First-principles data

When the reaction C2H5O* + H2 → EtOH + H* at a full inhibitor layer of ethanol (bound by EtOH + OH* → C2H5O* + H2O; 3.4 per nm²) on amorphous WO₃, OH coverage 4.1 nm⁻² (native WOx model) (supercell area 1.46 nm², p_gas = 10 Pa) is calculated with transition-state theory on rev-vdW-DF2//r²SCAN+rVV10 (remark: r2SCAN+rVV10 missed its lab check on layers' densities and losses; one patch of a glass that a learned potential made), the Ea(from adsorbed state, 250 °C) in the Arrhenius rate law is 1.95 eV, the log10(k/s⁻¹) from the adsorbed state at 250 °C is -8.6, the decadic logarithm of the reverse reaction rate constant, k in s⁻¹, at 250 °C is 6.4 and the log10 of the reaction probability per impingement at T = 250 °C is -21.2.
When the reaction Ru(tmm)(CO)3 → Ru(tmm)(CO)2* + CO* (Ru(tmm)(CO)3 = tricarbonyl(trimethylenemethane)ruthenium) at a full inhibitor layer of dichlorodimethylsilane (bound by SiMe2Cl2 → SiC2H6Cl* + Cl*; 1.7 per nm²), less one molecule per cell, on bare TiN(100) (1.78 nm² cell, gas at 10 Pa) is calculated with transition-state theory on rev-vdW-DF2//r²SCAN+rVV10 (remark: not checked against measurements; from a constrained structure, not a true saddle; its electronic state is in doubt; with estimated vibrations), the Ea(from adsorbed state, 250 °C) in the Arrhenius rate law is 1.07 eV, the log10(k/s⁻¹) from the adsorbed state at 250 °C is 2.7 and the lg(rf / s⁻¹) per site, reverse reaction excluded, T = 250 °C is -3.6.
When the reaction Ru(tmm)(CO)3 → Ru(tmm)(CO)2* + CO (Ru(tmm)(CO)3 = tricarbonyl(trimethylenemethane)ruthenium) at a full inhibitor layer of aniline (bound by aniline → aniline*; 3.3 per nm²), less one molecule per cell, on a-HfO₂ (F coverage: 6.7 nm⁻²) (supercell area 1.19 nm², p_gas = 10 Pa) is calculated with transition-state theory on HSE06-D3(BJ)//r²SCAN+rVV10 (remark: not checked against measurements; one patch of a glass that a learned potential made; the slab has a lower form; with estimated vibrations), the Ea(from adsorbed state, 250 °C) in the Arrhenius rate law is 1.94 eV, the log10(k/s⁻¹) from the adsorbed state at 250 °C is -6.0, the decadic logarithm of the reverse reaction rate constant, k in s⁻¹, at 250 °C is 8.9 and the log10 of the reaction probability per impingement at T = 250 °C is -17.0.
When the reaction SiH2(NEt2)2 → C8H21N2Si* + H* (by C-H scission; SiH2(NEt2)2 = bis(diethylamino)silane) at a full inhibitor layer of butanethiol (bound by BuSH → C4H9S* + ½ H2; 6.1 per nm²) on clean Cu(111) surface (supercell area 1.48 nm², p_gas = 10 Pa) is calculated with transition-state theory on optB88-vdW//r²SCAN+rVV10 (remark: not checked against measurements; a surface atom is drawn up, over an unknown barrier; from a constrained structure, not a true saddle; with estimated vibrations), the Ea(from adsorbed state, 250 °C) in the Arrhenius rate law is 3.06 eV, the log10(k/s⁻¹) from the adsorbed state at 250 °C is -17.3 and the log10 of the reaction probability per impingement at T = 250 °C is -30.5.
We ran transition-state theory on r²SCAN+rVV10 on the reaction Ru(dmbd)(CO)3 → RuC9H10O3* (in which the surface's O-H bond parts; Ru(dmbd)(CO)3 = tricarbonyl(2,3-dimethylbutadiene)ruthenium) on OH-terminated hexagonal La₂O₃(0001) at a coverage of 10.0 OH nm⁻² (supercell area 1.20 nm², p_gas = 10 Pa) (remark: this method missed its lab check on sticking probabilities; the slab has a lower form; the surface has many forms, and lower ones may exist) and found that its Ea(from adsorbed state, 250 °C) in the Arrhenius rate law is 0.54 eV, its log10(ν / s⁻¹) of the reaction out of the adsorbed state at 250 °C is 11.5, its log10(k/s⁻¹) from the adsorbed state at 250 °C is 6.4, its decadic logarithm of the reverse reaction rate constant, k in s⁻¹, at 250 °C is 4.1 and its lg(rf / s⁻¹) per site, reverse reaction excluded, T = 250 °C is -0.4.
We ran transition-state theory on optB88-vdW//r²SCAN+rVV10 on the reaction Ru(EtCp)2 → C14H17Ru* + H* (by C-H scission; Ru(EtCp)2 = bis(ethylcyclopentadienyl)ruthenium) at a full inhibitor layer of butanethiol (bound by BuSH + OH* → C4H9S* + H2O; 4.1 per nm²) on native oxide of molybdenum, modeled as amorphous MoO₃ with 4.1 OH per nm² (supercell area 1.46 nm², p_gas = 10 Pa) (remark: not checked against measurements; a higher saddle may lie on the way; a surface atom is drawn up, over an unknown barrier; from a constrained structure, not a true saddle; its electronic state is in doubt; one patch of a glass that a learned potential made; with estimated vibrations) and found that its Ea(from adsorbed state, 250 °C) in the Arrhenius rate law is 2.54 eV, its log10(k/s⁻¹) from the adsorbed state at 250 °C is -10.9, its decadic logarithm of the reverse reaction rate constant, k in s⁻¹, at 250 °C is 5.3 and its lg(rf / s⁻¹) per site, reverse reaction excluded, T = 250 °C is -14.5.
When the reaction O-H* + Ru(EtCp)2 → O-Ru(EtCp)* + EtCpH (Ru(EtCp)2 = bis(ethylcyclopentadienyl)ruthenium) at a full inhibitor layer of butanethiol (bound by BuSH + OH* → C4H9S* + H2O; 5.5 per nm²), less one molecule per cell, on hydroxyl-covered wurtzite ZnO(0001) (bridging OH coverage 5.6 nm⁻²) (supercell area 1.44 nm², p_gas = 10 Pa) is calculated with transition-state theory on rev-vdW-DF2//r²SCAN+rVV10 (remark: not checked against measurements; from a constrained structure, not a true saddle; the polar slab has an unscreened field; with estimated vibrations), the Ea(from adsorbed state, 250 °C) in the Arrhenius rate law is 4.72 eV, the log10(k/s⁻¹) from the adsorbed state at 250 °C is -32.6 and the log10 of the reaction probability per impingement at T = 250 °C is -47.0.
We ran transition-state theory on ωB97M-V//r²SCAN+rVV10 on the reaction RuCp2 → Ru(C5H5)* + C5H5* (opening one of the surface's Si-O bonds; RuCp2 = bis(cyclopentadienyl)ruthenium) on amorphous SiO2 with 4.1 F per nm² (1.45 nm² cell, gas at 10 Pa) (remark: r2SCAN+rVV10 missed its lab check on sticking probabilities; one patch of a glass that a learned potential made; the slab has a lower form) and found that its Ea(from adsorbed state, 250 °C) in the Arrhenius rate law is 3.41 eV, its log10(k/s⁻¹) from the adsorbed state at 250 °C is -20.2, its decadic logarithm of the reverse reaction rate constant, k in s⁻¹, at 250 °C is 11.2 and its lg(rf / s⁻¹) per site, reverse reaction excluded, T = 250 °C is -26.8.